Compound & Space group & Case & Method & Remark & Result \\
\hline
dibarium silicide & Pnma & strontium replacing barium (Sr$_{Ba}$), 4c position, (x, y, z) = (0.15, 0.25, 0.58), growth chemical potentials minimizing the defect's E$_{form}$ & r2SCAN with HSE06 band edges & - & formation energy with Fermi level at valence band top (charge 0) -0.04 eV \\
Cu$_{2}$AlBS$_{4}$ & I$\bar{4}$ & aluminum-on-boron antisite (Al$_{B}$), at the defect's most favorable μ limit & r2SCAN with HSE06 band edges & - & formation energy with Fermi level at valence band top (charge 0) 0.30 eV; formation energy with Fermi level at valence band top (charge -1) 3.82 eV; formation energy with Fermi level at valence band top (charge -2) 6.92 eV \\
CaMg$_{2}$Bi$_{2}$ & P$\bar{3}$m1 & oxygen replacing bismuth (O$_{Bi}$), at the defect's most favorable μ limit & r2SCAN+rVV10 with HSE06 band edges & - & formation energy with Fermi level at valence band top (charge +1) 2.11 eV; formation energy with Fermi level at valence band top (charge 0) 2.64 eV; formation energy with Fermi level at valence band top (charge -1) 3.47 eV \\
Ba$_{2}$GeP$_{2}$ & P2$_{1}$/c & sulfur replacing phosphorus (S$_{P}$), 4e site at (0.24, 0.6, 0.66), most favorable growth conditions for the defect & r2SCAN+rVV10 with HSE06 band edges & - & formation energy with Fermi level at valence band top (charge +1) 0.67 eV; formation energy with Fermi level at valence band top (charge -1) 2.16 eV \\
grossite monocalcium dialuminate & - & silicon replacing aluminum (Si$_{Al}$), 8f site at (0.16, 0.09, 0.8), most favorable growth conditions for the defect & r2SCAN with HSE06 band edges & further charges may be stable & formation energy with Fermi level at valence band top (charge +1) -3.38 eV; formation energy with Fermi level at valence band top (charge -1) 7.93 eV \\
NaBa$_{3}$TaO$_{6}$ & R$\bar{3}$c & hydrogen interstitial (H$_{i}$), at the defect's most favorable μ limit & r2SCAN with HSE06 band edges & - & formation energy with Fermi level at valence band top (charge +1) -1.67 eV; formation energy with Fermi level at valence band top (charge -1) 4.86 eV \\
1T-zirconium disulphide & - & zirconium vacancy (V$_{Zr}$), at the defect's most favorable μ limit & r2SCAN+rVV10 with HSE06 band edges & - & formation energy with Fermi level at valence band top (charge -2) 5.41 eV; formation energy with Fermi level at valence band top (charge -3) 6.89 eV; formation energy with Fermi level at valence band top (charge -4) 7.77 eV \\
ZrS3 & Cmcm & Zr vacancy, in the growth that favours it most & r2SCAN+rVV10 with HSE06 band edges & - & formation energy with Fermi level at valence band top (charge -1) 3.81 eV; formation energy with Fermi level at valence band top (charge -2) 5.16 eV \\